Computed values

RPBE//rev-vdW-DF2 predicts that the reaction Co(iPr-dad)2* → Co(CH3CH(CH3)NCHCNCH(CH3)CH3)(iPr-dad)* + H* on Si-terminated CoSi2(111) precovered with 6.1 H per nm² (1.49 nm² cell, iPr-dad: 1,4-diisopropyl-1,4-diazabutadiene) (remark: any barrier to entering the layer is left out) has an energy of the activated complex relative to the reactant in the gas phase of 1.79 eV.